Calculated properties

## Co2GeF8 in P-1, triclinic
r²SCAN+U results
rigidity modulus: 30.4 GPa
elastic modulus (E): 80.7 GPa
Poisson ratio: 0.33
crystallographic density Dx: 4.49 g cm⁻³
bulk modulus (K): 74.7 GPa
AU: 2.9